First-principles data

1. Li2SrBi2 (P4/nmm): r2SCAN+rVV10 volume 26.6 Å3/atom
2. Ca<sub>2</sub>BiScO<sub>6</sub> (P2<sub>1</sub>/c): DFT-r2SCAN single-particle level of the hole polaron measured from the VBM 1.53 eV, self-trapping energy E<sub>ST</sub> of a hole 0.542 eV
3. Sr16MnCr7Sb8O48 (I4/m): r2SCAN+U volume 12.3 Å3/atom
4. cubic perovskite CaHfO<sub>3</sub>(100) slab: r2SCAN+rVV10 ionisation energy 5.22 eV
5. Ti6InBi (Amm2), (100) surface: DFT-r2SCAN surface energy γ 1.44 J/m^2
6. NiO (Fm-3m), (100) surface: DFT-r2SCAN surface energy γ 1.13 J/m^2
7. Ag<sub>16</sub>MgBe<sub>7</sub>Ge<sub>8</sub>S<sub>32</sub> (I-4): r2SCANh net magnetic moment μ 0.00 μ_B/atom
8. Ca<sub>3</sub>TaO<sub>6</sub> (R-3): DFT-HSE06 D<sub>calc</sub> 4.57 g/cm^3, E<sub>hull</sub> (compound itself excluded from the hull) 137 meV atom⁻¹
9. ZrMn<sub>6</sub>Ge<sub>6</sub> (P6/mmm): DFT-r2SCAN modulus of rigidity (G) 103 GPa, Young's modulus 249 GPa
10. NaLaTi<sub>2</sub>O<sub>6</sub> (Pmn2<sub>1</sub>): DFT-HSE06 calculated band-gap energy 3.72 eV
11. La3AsO6 (Cmc21): DFT-r2SCAN equilibrium crystal shape (ECS) flatness 1.03
12. BaPtGa(111) slab (P2<sub>1</sub>3): DFT-r2SCAN surface energy γ 0.80 J/m^2
13. ZnBeGe<sub>2</sub>N<sub>4</sub> (I-4), interstitial P: DFT-r2SCAN difference in total cell magnetic moment (with minus without one interstitial P atom) 1 Bohr magnetons
14. Ca<sub>16</sub>SnV<sub>15</sub>O<sub>48</sub> (P-1): r2SCAN+U (remark: the magnetic order is undecided) net magnetic moment μ 0.19 μ_B/atom
15. Zr<sub>2</sub>Pd(100) slab (I4/mcm): r2SCAN+rVV10 surface energy γ 2.10 J/m^2
16. Li<sub>3</sub>Ag<sub>2</sub>(001) slab (P4/mmm): RPBE (remark: on the first side of (001), next to Li) activation barrier E<sub>a</sub> for CO(ads) dissociation calculated with the RPBE functional 0.65 eV, RPBE energy of the CO dissociation transition state relative to the gas-phase molecule and clean surface -0.20 eV